First-principles data

The As_{O} defect (site 4 of 4) in Hf1 O8 Ti1 Zr2 (P2) (12.5% As substitution) was studied in mBJ (remark: doubtful), where its total magnetic moment per cell equals 0.200 μ_B and its maximum local spin moment equals 0.067 μ_B.
Within PBE, the N_{O} defect in O1 Zn1 (6.25% N substitution) is found to have a total magnetic moment per cell of 0.994 μ_B and a maximum local spin moment of 0.400 μ_B.
Within PBE, the N_{O} defect (next to 1 Ge and 2 Si) in Ge1 O4 Si1 (Cmmm) (6.25% N doping, +2% biaxial strain in the (001) plane ({001} in the parent tetragonal cell)) is found to have a total magnetic moment per cell of 1 μ_B and a maximum local spin moment of 0.561 μ_B.
Within revPBE, the Mn_{Zn} defect (site 2 of 3) in Mg1 O4 Zn3 (Cm) (1/12 substitution) is found to have a total magnetic moment per cell of 5 μ_B and a maximum local spin moment of 4.450 μ_B.
The N_{O} defect in tetragonal rutile SnO2 (1-in-16 doping, with -0.8% equibiaxial strain parallel to (001)) was studied in LDA, where its total magnetic moment per cell equals 1 μ_B and its maximum local spin moment equals 0.933 μ_B.
Within PBE+D3, the Al_{Cd} defect (site 3 of 5) in Cd5 Se1 Te4 (Cm) (1/15 substitution) (remark: doubtful) is found to have a total magnetic moment per cell of 0.198 μ_B and a maximum local spin moment of 0.031 μ_B.
Within LDA, the V_{Sc}^× defect in diaspore-type ScHO2 (32-atom supercell) is found to have a total magnetic moment per cell of 3 μ_B and a maximum local spin moment of 0.620 μ_B.
Within PBE, the V_{O}^× defect (site 5 of 5) in Fe1 H1 Li1 O5 P1 (P-1) (36-atom supercell) (remark: not the ground state) is found to have a total magnetic moment per cell of 18 μ_B and a maximum local spin moment of 3.756 μ_B.